Computed values

| compound | symmetry | theory | result |
|---|---|---|---|
| Au4 Pd1 Zn5 | P4/mmm | DFT-r2SCAN | shear modulus 21.7 GPa; Young's modulus (Y) 62.0 GPa; Poisson's ratio 0.43; D_calc 13.3 g/cm3; inverse volume compressibility 140 GPa; universal anisotropy 17 |
| Na2GdYO4 | I-4m2 | DFT-r2SCAN | effective mass of holes in the a–b plane 1.3 m_0; mh* along c 20 m_0 |
| Fe3 Ga1 Pt12 | P4/mmm | DFT-r2SCAN | electronic density of states at the Fermi level N(EF) 0.68 per eV per atom |
| Ti5 Y1 | P-62m | DFT-r2SCAN | shortest Ti–Ti bond length 2.91 Å; Y–Ti nearest-neighbor distance 3.10 Å |